DFT-LDA run on ScSiSe3 (P-31m, trigonal), with the lattice vectors of ScSiTe3 finished: calculated lowest direct bandgap = 1.376 eV
PBEsol+D3(BJ) run on Cs2KAsF6 (Fm-3m, cubic) finished: calculated lowest direct bandgap = 4.641 eV